DFT results

Within r²SCAN, orthorhombic BaRhAl (Pnma) is found to have a volume per atom of 26 Å³ per atom.
Ti3InN (Cmmm) was studied in r²SCAN, where its volume per atom equals 15 Å³ per atom.
DyGa₃Ni₂ (P6/mmm, #191) was studied in r²SCAN, where its volume per atom equals 15 Å³ per atom.
Within r2SCAN+U, cubic K$_2$AgCuF$_6$ (Fm-3m) is found to have a volume per atom of 15 Å³ per atom.
monoclinic NbI$_5$Br (Cm) was studied in r2SCAN+rVV10, where its volume per atom equals 44 Å³ per atom.
Within r²SCAN, Y3Cu4Zn2 (Amm2) is found to have a volume per atom of 18 Å³ per atom.
rhombohedral MnSc$_3$Se$_6$ (R-3) was studied in r²SCAN, where its volume per atom equals 24 Å³ per atom.
tetragonal KBiSnCl$_6$ (P4$_2$nm) was studied in r2SCAN+rVV10, where its volume per atom equals 32 Å³ per atom.